{"formula": "trigonal LaGaSi2", "sg": "#164", "xc": "r²SCAN", "colour parameter L*": 74, "a* value": 4, "CIELAB yellow-blue coordinate b*": -3, "C* value in CIELAB color space": 5}
{"formula": "monoclinic Y4Ga2Ge5", "sg": "#10", "xc": "r²SCAN", "colour parameter L*": 79, "a* value": 1, "CIELAB yellow-blue coordinate b*": 4, "C* value in CIELAB color space": 4}
{"formula": "tetragonal ordered Mg0.5Zn1.5Hf", "sg": "#123", "xc": "r²SCAN", "colour parameter L*": 76, "a* value": 1, "CIELAB yellow-blue coordinate b*": 2, "C* value in CIELAB color space": 2}
{"formula": "trigonal La3Rh9GeB2", "sg": "#164", "xc": "r²SCAN", "colour parameter L*": 78, "a* value": 0.00, "CIELAB yellow-blue coordinate b*": 4, "C* value in CIELAB color space": 4}
{"formula": "tetragonal SrAu2Zn6", "sg": "#123", "xc": "r²SCAN", "colour parameter L*": 90, "a* value": -4, "CIELAB yellow-blue coordinate b*": -1, "C* value in CIELAB color space": 4}
{"formula": "tetragonal Ta4Ru5In", "sg": "#123", "xc": "r²SCAN", "colour parameter L*": 77, "a* value": -2, "CIELAB yellow-blue coordinate b*": -2, "C* value in CIELAB color space": 3}
{"formula": "monoclinic Mg8Pt2Ag", "sg": "#12", "xc": "r²SCAN", "colour parameter L*": 91, "a* value": 1, "CIELAB yellow-blue coordinate b*": 0.00, "C* value in CIELAB color space": 1}
{"formula": "CaCu5Ga7", "sg": "Imm2", "xc": "r²SCAN", "colour parameter L*": 87, "a* value": -1, "CIELAB yellow-blue coordinate b*": 2, "C* value in CIELAB color space": 3}
{"formula": "monoclinic Zr2V4Si3C3", "sg": "#15", "xc": "r²SCAN", "colour parameter L*": 75, "a* value": 2, "CIELAB yellow-blue coordinate b*": 3, "C* value in CIELAB color space": 3}
{"formula": "tetragonal RhPt3", "sg": "#139", "xc": "r²SCAN", "colour parameter L*": 90, "a* value": 0.00, "CIELAB yellow-blue coordinate b*": 2, "C* value in CIELAB color space": 2}
{"formula": "Sr3Cu4Ga2", "sg": "C2/m", "xc": "r²SCAN", "colour parameter L*": 83, "a* value": -2, "CIELAB yellow-blue coordinate b*": 5, "C* value in CIELAB color space": 6}
{"formula": "monoclinic Ta3W", "sg": "#10", "xc": "r²SCAN", "colour parameter L*": 75, "a* value": 0.00, "CIELAB yellow-blue coordinate b*": 0.00, "C* value in CIELAB color space": 0.00}
{"formula": "LiPt3B", "sg": "P-62m", "xc": "r²SCAN", "colour parameter L*": 79, "a* value": 2, "CIELAB yellow-blue coordinate b*": -1, "C* value in CIELAB color space": 2}
{"formula": "cubic Ca3Pt4Al4", "sg": "#217", "xc": "r²SCAN", "colour parameter L*": 84, "a* value": -3, "CIELAB yellow-blue coordinate b*": 14, "C* value in CIELAB color space": 14}
{"formula": "cubic neptunium hexaboride (NpB6)", "sg": "#221", "xc": "r²SCAN", "colour parameter L*": 70, "a* value": 2, "CIELAB yellow-blue coordinate b*": 14, "C* value in CIELAB color space": 14}
{"formula": "tetragonal PdCu4Al2", "sg": "#139", "xc": "r²SCAN", "colour parameter L*": 85, "a* value": 3, "CIELAB yellow-blue coordinate b*": 19, "C* value in CIELAB color space": 20}